Computed values

* orthorhombic Fe6TaTi5 (Cmmm): r2SCAN magnetisation 0.085 T, spin polarisation at Fermi level 67 %
* orthorhombic Rh2Y5Te2 (Cmce): r2SCAN+rVV10 resistivity times mean free path along worst axis 100 ×10⁻¹⁶ Ω m², spin polarisation of current 17 %
* tetragonal Pt3MnLa2Si4 (P-4m2): r2SCAN log moment slope with log volume 0.73, hydrostatic bulk modulus 133 GPa
* tetragonal ZnRh5Ti4 (P4/mmm): r2SCAN plasma frequency 4.17 eV, rms Fermi velocity 3.40 ×10⁵ m/s, resistivity times mean free path 10.1 ×10⁻¹⁶ Ω m², lowest plasma frequency 1.50 eV, highest plasma frequency 5.00 eV, resistivity times mean free path along best axis 7.04 ×10⁻¹⁶ Ω m²
* tetragonal PdCu2Si (I-4m2): r2SCAN resistivity times mean free path along worst axis 8.03 ×10⁻¹⁶ Ω m²
* tetragonal Al5Pd4Ir (P4/mmm): r2SCAN reflectance (450 nm) 28 %, reflectance (550 nm) 43 %, reflectance (633 nm) 62 %, reflectance (650 nm) 66 %
* SrLa4Al4TiO15 (Cmmm): r2SCAN energy above hull 9 meV/atom, cohesive energy 6.74 eV/atom, density 6.23 g/cm³
* CsSrNp2O7 (P4/mmm): r2SCAN nearest neighbours (Np–O) 1.87 Å, nearest neighbours (Sr–O) 2.78 Å, nearest neighbours (Cs–O) 3.37 Å
* orthorhombic InRbCs2As2 (Ibam): r2SCAN+rVV10 electron mass (along a) 0.17 m_e, electron mass (along c) 0.19 m_e, electron mass (along b) 0.23 m_e
* SrSiS3 (P21/c): r2SCAN+rVV10 electron density of states mass 2.6 m_e, effective density of conduction states at 300 K 1.1e+20 per cm³, distance to the next conduction band 0.00 eV, hole mass 4.2 m_e, hole density of states mass 5.5 m_e, effective density of valence states at 300 K 3.2e+20 per cm³
* cubic SnRb2Br6: r2SCAN+rVV10 band centre from the valence band top (filled shells, Br 4p) -1.36 eV
* monoclinic PaAcSr2Sb4 (P2/m): r2SCAN shifted to the HSE06 gap+SOC refractive index at 589 nm (nearly perpendicular to the bc plane) 2.92, refractive index at 589 nm (along b) 3.25, refractive index at 589 nm (at 9° from c) 3.15
* tetragonal Ru4ScGe3 (I4/mmm): r2SCAN resistivity times mean free path along worst axis 22.8 ×10⁻¹⁶ Ω m²
* orthorhombic Pd4CaP2 (Cmmm): r2SCAN field gradient Vzz (Ca) -1.91 ×10²¹ V/m², field gradient's asymmetry (Ca) 0.33, quadrupole coupling size (Ca) 1.89 MHz, highest NQR line (Ca) 0.399 MHz, field gradient Vzz (P) 5.04 ×10²¹ V/m², field gradient's asymmetry (P) 0.01
* orthorhombic BiZnSr2Sb (Cmc2_1): HSE06 computed least direct gap 0.80 eV, computed band gap with spin-orbit coupling 0.42 eV, computed least direct gap with spin-orbit coupling 0.44 eV
* tetragonal Ca4Al6O16S (I-4): r2SCAN shifted to the HSE06 gap refractive index at long wavelengths 1.56, electronic permittivity 2.42, refractive index at 589 nm 1.57, birefringence at long wavelengths 0.003, birefringence at 589 nm 0.003, Abbe number 63; vs experiment: Ca4Al6O16S (sodalite-like): refractive index = 1.566 (at 589 nm)
* triclinic MoNb3Ta (P-1): r2SCAN states at Fermi level with spin-orbit coupling 1.12 per eV per atom
* tetragonal AlAg2Pd2 (I4/mmm): r2SCAN absorption of a small sphere in water (400 to 700 nm) 32 μm²/μm³, absorption of a small sphere in water (700 to 1350 nm) 2.9 μm²/μm³
* monoclinic MnCa5Br12 (C2/m): r2SCAN+U+rVV10 Curie Weiss temperature -0.23 K
* hexagonal Ca3BaTe4 (P6_3/mmc): r2SCAN+rVV10 computed band gap 1.68 eV
* YZn11 (I41/amd): r2SCAN (remark: metallic, and in good metals electrons carry most of the heat) bulk over shear modulus 1.80, longitudinal sound speed 4.78 km/s, transverse sound speed 2.70 km/s, mean sound speed 3.00 km/s, Debye temperature 361 K, minimum lattice thermal conductivity 0.92 W/(m K)
* orthorhombic ScSrRbF6 (Imma): r2SCAN computed least direct gap 6.78 eV
* orthorhombic TbPmS3 (Pnma): r2SCAN shifted to the HSE06 gap (remark: 4f levels left out) computed onset above band gap 0.53 eV, onset of direct absorption at 10 per μm 3.02 eV, direct absorption at 589 nm 1.0 per μm, efficiency of an ideal solar cell 0.5 μm thick by direct absorption 13.2 %
* tetragonal Sn3ZnPd4Sr2 (P-4m2): r2SCAN width of hyperbolic range 0.00 eV, mean interband ε2 from 800 to 2500 nm 35